formula	symmetry	system	method	result
MnFe<sub>7</sub>	Cmmm	-0.5% biaxial strain in the (010) plane	MEAM (force field)	volume 12 Å³ per atom
ordered Sn<sub>0.5</sub>Ge<sub>0.5</sub>Bi<sub>2</sub>Te<sub>4</sub>	-	2D sheet, -1% uniaxial strain along a shortest lattice vector	DFT (PBEsol)	elastic strain energy 0.612 meV per atom; uniaxial stress (tension positive) -0.779 N/m